compound	case	functional	remark	E_t − E_v (0/-1), Si₀.₅Ge₀.₅ [eV]
a Ge dangling bond (backed by two Si and one Ge) with added OH near the interface of SiO2 on relaxed Si0.5Ge0.5(001)	0.5 Å into the Si0.5Ge0.5 from interface 2	DFT (r2SCAN)	one site in one model; one charge is only metastable; a lower structure may be missing; the passivant doesn't stay bonded at the defect; the defect moves or rebonds away from this site; its rebonding leaves an atom further out short of a bond; its depth differs with its charge; the same calculation in HSE06 missed its lab check	1.18